When monoclinic Ba2SrWO6 (space group P21/c) is calculated with r²SCAN, the net spin moment is 0.0 μB/atom.
We ran r²SCAN on orthorhombic NaAlSiO4 (space group Pca21) and found that its net spin moment is 0.0 μB/atom.
We ran r²SCAN on orthorhombic CsNaTiO3 (space group Cmcm) and found that its net spin moment is 0.0 μB/atom.
When HfPtGe (space group P-62m) is calculated with r²SCAN, the net spin moment is 0.0 μB/atom.
We ran r²SCAN on hexagonal Zr2Mn4P3 (space group P-62m) and found that its net spin moment is 0.0 μB/atom.
We ran PBE on monoclinic Hf2SbS5Br (space group P21/m) and found that its net spin moment is 0.0 μB/atom.
When orthorhombic CuMnVO4 (space group Cmcm) is calculated with PBE, the net spin moment is 0.0 μB/atom.
When rhombohedral NaNbSe2 (space group R3m) is calculated with r²SCAN, the net spin moment is 0.0 μB/atom.
When Na3PbCl6 (space group P21/c) is calculated with r²SCAN+rVV10 (remark: the magnetic order is undecided), the net spin moment is 0.1 μB/atom.
We ran r²SCAN+rVV10 on orthorhombic CdSnSeCl2 (space group Cmcm) and found that its net spin moment is 0.0 μB/atom.
We ran HSE06 on orthorhombic MgHgF4 (space group Cmmm) and found that its net spin moment is 0.0 μB/atom.
We ran r²SCAN+U on brownmillerite-type Sr2Fe2O5 (space group Ima2) and found that its net spin moment is 0.0 μB/atom.
We ran r²SCAN on monoclinic K5NiOTe2 (space group P21) and found that its net spin moment is 0.0 μB/atom.
We ran PBE on orthorhombic Ag3SrTa3O10 (space group Fmm2) and found that its net spin moment is 0.0 μB/atom.
We ran PBEsol on monoclinic Ba3(BO3)2 (space group C2/c) and found that its net spin moment is 0.0 μB/atom.
When antifluorite Li2Se is calculated with r²SCAN+rVV10, the net spin moment is 0.0 μB/atom.